* bare W(110) slab, dimethylbis(methylcyclopentadienyl)hafnium adsorbed on a full inhibitor layer of butanethiol (bound by BuSH → C4H9S* + ½ H2; 6.1 per nm²), less one molecule per cell,, surface cell area 1.48 nm²: r2SCAN+rVV10 (remark: the reference layer relaxed to a lower form) d$_{min}$(H_molecule–H_inhibitor) 2.12 Å, height of the precursor's Hf relative to the undisturbed layer's topmost non-H atom 2.8 Å, sum of the Bader net atomic charges over the adsorbed molecule 0.01 e
* bare Cu(111) slab, tricarbonyl(trimethylenemethane)ruthenium adsorbed on a full inhibitor layer of octylphosphonic acid (bound by OctPO3H2 → PC8H18O3* + ½ H2; 5.4 per nm²), less one molecule per cell,, surface cell area 1.48 nm²: r2SCAN+rVV10 (remark: the reference layer relaxed to a lower form) d$_{min}$(H_molecule–H_inhibitor) 2.30 Å, height of the precursor's Ru relative to the undisturbed layer's topmost non-H atom 3.0 Å, sum of the Bader net atomic charges over the adsorbed molecule -0.01 e
* bare Ru(0001), bis(ethylcyclopentadienyl)ruthenium adsorbed on a full inhibitor layer of butyltrihydroxysilane (bound by Si(nBu)(OH)3 → SiC4H11O3* + ½ H2; 5.1 per nm²), 1.57 nm² cell: r2SCAN+rVV10 d$_{min}$(H_molecule–H_inhibitor) 2.30 Å, height of the precursor's Ru relative to the undisturbed layer's topmost non-H atom 2.4 Å, sum of the Bader net atomic charges over the adsorbed molecule 0.01 e